Simulation summary

* α-cristobalite SiO2(101) with 4.9 single silanols per nm², reaction O-TaCl4* + H2O → O-TaCl3(OH)* + HCl (co-reactant's ligand exchange; following O-H* + TaCl5 → O-TaCl4* + HCl; the grafted Ta is bonded to one O and one OH of the surface), 1.63 nm² cell: transition-state theory on ωB97M-V//r2SCAN+rVV10 (remark: r2SCAN+rVV10 missed its lab check on barriers; a lower path may exist; the products lie above the transition state) log10 of the reaction rate per free site in s⁻¹ from the gas at 1 Torr and 300 °C 3.8, log10 of the reaction rate per free site in s⁻¹ from the gas at 1 Torr and 400 °C 3.6, log10[k(100 °C)/s⁻¹], starting from the adsorbed state 0.2, log10[k(200 °C)/s⁻¹], starting from the adsorbed state 3.0, log10[k(300 °C)/s⁻¹], starting from the adsorbed state 4.7, log10[k(400 °C)/s⁻¹], starting from the adsorbed state 6.0